RbNaTiO3 in C2/c was studied in r2SCAN+rVV10, where its crystallographic density Dx equals 3.86 g/cc and its energy of cohesion equals 5.28 eV atom⁻¹.

RbSrPt4 in Cmmm, orthorhombic was studied in r2SCAN meta-GGA, where its crystallographic density Dx equals 11.63 g/cc and its DOS(EF) equals 0.32 per eV per atom.

CuCdFe4O8 in Cm was studied in r2SCAN meta-GGA, where its crystallographic density Dx equals 5.61 g/cc, its energy above the lowest-energy combination of other phases equals 79 meV atom⁻¹ and its energy of cohesion equals 4.73 eV atom⁻¹.

Within r2SCAN meta-GGA, KLaTiTcO6 in P1, triclinic is found to have a crystallographic density Dx of 5.76 g/cc, an energy above the lowest-energy combination of other phases of 9 meV atom⁻¹ and an energy of cohesion of 6.08 eV atom⁻¹.

Within GGA-PBE, LaMgIrSi2 in I4/mmm, tetragonal is found to have a crystallographic density Dx of 6.80 g/cc, an energy above the lowest-energy combination of other phases of 14 meV atom⁻¹, an energy of cohesion of 5.21 eV atom⁻¹ and a DOS(EF) of 0.43 per eV per atom.

Within r2SCAN meta-GGA, Y2Co2H9 in C2/m, monoclinic is found to have a crystallographic density Dx of 4.65 g/cc, an energy above the lowest-energy combination of other phases of 90 meV atom⁻¹, an energy of cohesion of 3.38 eV atom⁻¹ and a DOS(EF) of 0.03 per eV per atom.

Within GGA-PBE, cubic double perovskite Sr2CoSbO6 (non-spin-polarized) is found to have a crystallographic density Dx of 6.12 g/cc, an energy of cohesion of 4.84 eV atom⁻¹ and a DOS(EF) of 0.61 per eV per atom.

Within r2SCAN+U, BeCoO2 in I-42d, tetragonal is found to have a crystallographic density Dx of 4.61 g/cc and an energy above the lowest-energy combination of other phases of 47 meV atom⁻¹.